{"formula": "Ag2CuSn intermetallic", "sg": "Pm, monoclinic", "xc": "GGA-PBEsol", "electronic density of states near the Fermi level (within about 0.2 eV) [states/eV per atom]": 0.272, "G_H [GPa]": 29.23, "Young's modulus (Voigt–Reuss–Hill average) [GPa]": 80.42, "isotropic Poisson ratio (VRH)": 0.375, "polycrystalline P-wave velocity [km/s]": 3.861, "transverse acoustic velocity v_T in polycrystalline form [km/s]": 1.724}
{"formula": "B2 iron rhodium(110) surface", "case": "thickness t = 12.6 Å", "xc": "WC", "electronic density of states near the Fermi level (within about 0.2 eV) [states/eV per atom]": 0.943, "spin polarization near E_F [%]": -61.71, "max. atomic spin moment m_s [μ_B]": 3.199}
{"formula": "B2 nickel monoaluminide(110) surface", "sg": "Pm-3m, cubic", "case": "thickness t = 8.2 Å", "xc": "r²SCAN", "electronic density of states near the Fermi level (within about 0.2 eV) [states/eV per atom]": 0.488}
{"formula": "strontium palladium germanide (SrPd2Ge2)", "sg": "I4/mmm, tetragonal", "xc": "r²SCAN", "electronic density of states near the Fermi level (within about 0.2 eV) [states/eV per atom]": 0.525}
{"formula": "C40 VSi2", "sg": "P6222", "case": "(0001) surface, 4.2 Å film", "xc": "r²SCAN", "electronic density of states near the Fermi level (within about 0.2 eV) [states/eV per atom]": 0.724}
{"formula": "Fe3Co intermetallic", "sg": "Cmmm, orthorhombic", "case": "(010)-oriented surface, thickness t = 4.0 Å", "xc": "GGA-PBE", "electronic density of states near the Fermi level (within about 0.2 eV) [states/eV per atom]": 1.004, "spin polarization near E_F [%]": -56.18, "max. atomic spin moment m_s [μ_B]": 2.721}
{"formula": "CaN2", "sg": "I4/mmm", "case": "(100) surface, 3.6 Å film", "xc": "GGA-PBE", "electronic density of states near the Fermi level (within about 0.2 eV) [states/eV per atom]": 0.470}
{"formula": "lanthanum scandium antimonide (LaScSb)", "sg": "I4/mmm, tetragonal", "xc": "GGA-PBE", "electronic density of states near the Fermi level (within about 0.2 eV) [states/eV per atom]": 1.451}
{"formula": "NiBi2 intermetallic", "sg": "C2/m, monoclinic", "xc": "DFT-LDA", "electronic density of states near the Fermi level (within about 0.2 eV) [states/eV per atom]": 0.485}
{"formula": "delafossite CoPdO2(11-20) surface", "case": "thickness t = 4.2 Å", "xc": "r²SCAN", "electronic density of states near the Fermi level (within about 0.2 eV) [states/eV per atom]": 0.580}
{"formula": "L10 titanium aluminide(110) surface", "case": "thickness t = 10.0 Å", "xc": "DFT-LDA", "electronic density of states near the Fermi level (within about 0.2 eV) [states/eV per atom]": 0.917}
{"formula": "MoIr intermetallic", "sg": "R-3m, rhombohedral", "case": "(10-10)-oriented surface, thickness t = 4.7 Å", "xc": "GGA-PBEsol", "electronic density of states near the Fermi level (within about 0.2 eV) [states/eV per atom]": 0.891}
{"formula": "La", "case": "(0001) film, about 9 Å thick, with Sc for the outermost La", "xc": "rSCAN", "remark": "doubtful: the average over energy may be far from the value at the Fermi level itself, and can even change the other way", "electronic density of states near the Fermi level (within about 0.2 eV) [states/eV per atom]": 3.094}
{"formula": "TiCo intermetallic", "sg": "Pm-3m, cubic", "xc": "GGA-PBEsol", "remark": "doubtful", "electronic density of states near the Fermi level (within about 0.2 eV) [states/eV per atom]": 1.376, "mean Fermi speed [10⁵ m/s]": 3.224, "max. atomic spin moment m_s [μ_B]": 0.000, "spin polarization near E_F [%]": 7.45}
{"formula": "RhPd intermetallic", "case": "(110)-oriented slab, slab thickness ca. 8 Å, Miller indices {100} in the underlying cubic lattice, Ag substitution at the outermost Pd positions", "xc": "GGA-PBEsol", "electronic density of states near the Fermi level (within about 0.2 eV) [states/eV per atom]": 1.673}
{"formula": "titanium niobium oxide (TiNbO4)", "sg": "Cmmm, orthorhombic", "case": "(100)-oriented surface, thickness t = 9.9 Å", "xc": "vdW-DF", "electronic density of states near the Fermi level (within about 0.2 eV) [states/eV per atom]": 0.411}